First-principles data

bare Mo(110), band of the antisymmetric C-H stretch of CH3 bonded to three Mo (the lower in wavenumber of 2 such; one mode per cell) at the reacting site after the step AlMe3 → AlMe2* + Me*, 1.1 nm² cell by r2SCAN+rVV10 (remark: the product may have lower forms) → average interatomic distance in the bonds that stretch 1.120 Å, Cartesian force constant of the bonded pair projected onto the bond axis 23.9 eV/Å²
adsorbate-free wurtzite ZnO(10-10), band of the symmetric Mo-O stretch of O bonded to Mo and three Zn (mixed with the Zn-O stretch of O bonded to Mo and three Zn; one mode per cell) at the reacting site after the step MoO2Cl2 → MoO2Cl* + Cl*, 1.3 nm² supercell by rev-vdW-DF2 (remark: the product may have lower forms) → average interatomic distance in the bonds that stretch 1.986 Å
amorphous SiO2 surface model (OH coverage = 4.1 nm⁻²), band of the O-H stretch of hydrogen-bonded OH bonded to Si (one mode per cell) at the reacting site after the step O-H* + O-Si(nPr)Cl2* → (O)2Si(nPr)Cl* + HCl (earlier: Si(nPr)Cl3 binds at O-H and loses Cl as HCl), 1.5 nm² supercell by rev-vdW-DF2 (remark: one small patch, and a learned potential made the glass; the product may have lower forms) → average interatomic distance in the bonds that stretch 0.981 Å
bare GaN(10-10), band of the Ga-N stretch of N bonded to two C and Ga (mixed with the antisymmetric Ga-N stretch of N bonded to three Ga and Si; one mode per cell) at the reacting site after the step SiMe3(NMe2) → SiMe3* + NMe2*, 1.0 nm² cell by r2SCAN+rVV10 (remark: the product may have lower forms) → average interatomic distance in the bonds that stretch 1.871 Å, Cartesian force constant of the bonded pair projected onto the bond axis 14.3 eV/Å², weight of the assigned motion in the band 37 %
β-Si3N4(0001) with surface densities of 6.0 nm⁻² for NH2 and 6.0 nm⁻² for NH, band of the symmetric N-H stretch of weakly hydrogen-bonded NH2 bonded to Si (one mode per cell) at the reacting site after the step N-H* + RuCp2 → N-Ru(C5H5)* + CpH, 1.5 nm² supercell by GGA-PBEsol (remark: the product may have lower forms) → average interatomic distance in the bonds that stretch 1.026 Å
bare AlN(10-10), band of the C-H stretch of CH3 bonded to N (the 3rd highest in wavenumber of 6 such; one mode per cell) at the reacting site after the step Hf(NMe2)4 → Hf(NMe2)3* + NMe2*, 0.9 nm² cell by GGA-PBEsol (remark: the product may have lower forms) → average interatomic distance in the bonds that stretch 1.103 Å
hydroxylated m-HfO2(-111) (2.3 terminal OH and 2.3 μ-OH per nm²), band of the O-H stretch of hydrogen-bonded OH bonded to two Hf (one mode per cell) at the reacting site before the step O-H* + RuCp2 → O-Ru(C5H5)* + CpH, 1.3 nm² supercell by GGA-PBEsol → average interatomic distance in the bonds that stretch 1.030 Å
4H-SiC(11-20) slab with H atoms on the remaining surface sites, band of the Si-H stretch of SiH bonded to three C (the lower in wavenumber of 2 such; one mode per cell) beside the reacting site before the step SiH4(g) → SiH3* + H* (at two bonded surface atoms (bare Si and bare C)), 1.1 nm² supercell by GGA-PBEsol → average interatomic distance in the bonds that stretch 1.510 Å
sphalerite-type ZnS(110) with a 2:1 mix of molecular and dissociated (SH + H) H2S, totaling one molecule per surface Zn, band of the S-H stretch of hydrogen-bonded SH2 bonded to Zn (the higher in wavenumber of 2 such; one mode per cell) at the reacting site before the step S-H* + HfCl4 → S-HfCl3* + HCl, 1.2 nm² supercell by GGA-PBEsol → average interatomic distance in the bonds that stretch 1.402 Å
bare Ru(0001), band of the C-O stretch of CO bonded to Ru (mixed with the C-O stretch of CO bonded to W; one mode per cell) at the reacting site after the step W(CO)6 → W(CO)5* + CO*, 1.0 nm² cell by r2SCAN+rVV10 (remark: the product may have lower forms) → average interatomic distance in the bonds that stretch 1.152 Å, Cartesian force constant of the bonded pair projected onto the bond axis 97.1 eV/Å²
H-passivated Ge(111) surface with one H bonded to each top-layer Ge, band of the Ge-H stretch of GeH bonded to three Ge (the lower in wavenumber of 2 such; 2 modes per cell) at the reacting site after the step Ge-H* + SiMe3(NMe2) → Ge-SiMe3* + HNMe2, 1.2 nm² supercell by GGA-PBEsol (remark: the product may have lower forms) → average interatomic distance in the bonds that stretch 1.557 Å
amorphous InGaZnO4 surface model (OH coverage = 6.9 nm⁻²), band of the antisymmetric C-H stretch of CH2 bonded to C and N (2 modes per cell) at the reacting site before the step O-H* + O-SiH2(NEt2)* → (O)2SiH2* + HNEt2 (earlier: SiH2(NEt2)2 binds at O-H and loses NEt2 as HNEt2), 1.2 nm² supercell by r2SCAN+rVV10 (remark: one small patch, and a learned potential made the glass) → average interatomic distance in the bonds that stretch 1.096 Å, Cartesian force constant of the bonded pair projected onto the bond axis 28.9 eV/Å²
clean 2×1-reconstructed Si(001) surface, band of the O-H stretch of OH bonded to Si (one mode per cell) at the reacting site after the step H2O(g) → OH* + H* (at the two atoms of one dimer (bare Si and bare Ge)), 2.4 nm² supercell by rev-vdW-DF2 (remark: the product may have lower forms) → average interatomic distance in the bonds that stretch 0.973 Å
bare (111)-oriented Ir, band of the symmetric C-H stretch of CH2 bonded to C and Zn (one mode per cell) at the reacting site before the step ZnEt* → Zn* + Et* (earlier: ZnEt2 dissociates at its bond to Et), 1.0 nm² supercell by r2SCAN+rVV10 → average interatomic distance in the bonds that stretch 1.095 Å
bare (110)-oriented W, band of the symmetric Si-C stretch of CH3 bonded to Si and W (one mode per cell) at the reacting site after the step SiMe3(NMe2) → SiMe3* + NMe2*, 1.1 nm² supercell by r2SCAN+rVV10 (remark: the product may have lower forms) → average interatomic distance in the bonds that stretch 1.917 Å, Cartesian force constant of the bonded pair projected onto the bond axis 10.0 eV/Å²